{"formula": "HfCl4 adsorbed on fluorinated monoclinic HfO2(001), with 7.6 bridging F per nm²", "case": "coverage 0.95 per nm², intact", "xc": "r2SCAN+rVV10", "remark": "one of several forms of this termination; the surface is metastable, as it has a lower form", "substrate deformation energy E_def,sub [eV]": 0.95, "energy cost of distorting the adsorbate from its free geometry to its adsorbed geometry [eV]": 1.37, "interaction energy between the distorted adsorbate and distorted surface [eV]": -4.86, "ΔEc,nl on adsorption (nonlocal dispersion term) [eV]": -0.58, "ΔZPE of adsorption [eV]": 0.03, "highest-frequency harmonic mode of the adsorbate [cm^-1]": 393}
{"formula": "B2H6 on Ge(100)-(2×1) with each dimer atom capped by a single Cl", "case": "molecular adsorption, coverage 0.78 nm⁻²", "xc": "r2SCAN+rVV10", "substrate deformation energy E_def,sub [eV]": 0.00, "energy cost of distorting the adsorbate from its free geometry to its adsorbed geometry [eV]": 0.00, "interaction energy between the distorted adsorbate and distorted surface [eV]": -0.19, "ΔEc,nl on adsorption (nonlocal dispersion term) [eV]": -0.12}